With DFT-r2SCAN, we obtain for fassinaite (Pb2(CO3)(S2O3)) a hole mass (along b) of 0.46 m_e, a hole mass (along c) of 0.87 m_e and a hole mass (along a) of 1.8 m_e.